1. Si, Cu(Si), charge 0, spin 1/2, about Cs symmetry, nucleus: Si with 4 Si at 2.36 to 2.37 Å, 4.46 Å from the atom with the most spin, mean of 2 alike: DD-PBE0 on HSE06 geometries (remark: not the lowest state that a search found; not HSE06's ground state; may be spin-contaminated; sensitive to the k-mesh) net spin on the atom (in its Voronoi cell) 0.023 electrons